First-principles data

| compound | space group | system | method | remark | result |
|---|---|---|---|---|---|
| GeInSb3S7 | P3m1 | on the lattice of GeBiSb3S7 | rVV10 | - | electron effective mass 0.24 electron masses |
| CsNaCl2 | Cmcm | - | r²SCAN | - | hole mass (harmonic mean over directions) 1.537 m_e |
| MgZn2O3 | Cmc21 | - | PBEsol | doubtful | hole mass (harmonic mean over directions) 0.795 m_e |
| Na2PtO2 | Immm | -1.2% (001) biaxial strain | HSE06@PBE | - | calculated band gap 3.16 eV |
| AlSi2Se6 | C222 | - | MACE-MPA-0 (machine-learned potential) | doubtful: it relaxed to a cell whose proportions differ from the given one's by over 8% | volume 34.7 Å³ per atom |
| Zr4Mo2CN | P-3m1 | - | PBE | - | volume 16.2 Å³ per atom |
| Cd6Se5Te | Cm | +0.75% (010) biaxial strain | PBEsol | - | volume 29.4 Å³ per atom |
| WMoS4 | P-6m2 | - | optB88-vdW | - | elastic constant C33 52.71 GPa; elastic constant C44 13.79 GPa; Poisson's ratio (Hill average) 0.233 |